Computed values

HISS gives an O vacancy near the interface of SiO2 on Si3N4 (model 2) (1.3 Å into the amorphous SiO2 from interface 1, at a site bonded to 2 Si) (remark: one site in one model; shallow levels aren't counted; includes a wider rearrangement of the stack) a stable charge with the Fermi level at the VBM of amorphous Si3N4 of 0.00 e and a stable charge with the Fermi level at the CBM of amorphous Si3N4 of -2 e.

HISS gives Tc on Zn's site in B4 ZnO (net spin 3 μB at charge +2 and 4 μB at charge +1, in a metastable form at charge +2) (remark: the carrier changes its orbital on the way; from an extrapolated curve; such barriers missed their lab check, and real ones can be far lower) a classical capture barrier from the configuration-coordinate curves (hole capture at charge +1) of 0.13 eV.

CCSD(T) with measured sublimation enthalpies and rev-vdW-DF2's formation energy of the solid predicts that the reaction MoCl5(g) + 13 SiHCl3(g) → MoSi2(s) + 11 SiCl4(g) + 13/2 H2(g) has a reaction enthalpy at 298 K of -6.40 eV.

rev-vdW-DF2 predicts that subsurface interstitial B under the Si-terminated NbSi2(10-12) surface (1.0 B atoms/nm², most stable site up to 2.15 Å deep) has a height of B above the clean surface's top atoms of -1.00 Å, a distance from B to the nearest Si of 2.01 Å and a Bader charge of B of -1.55 e.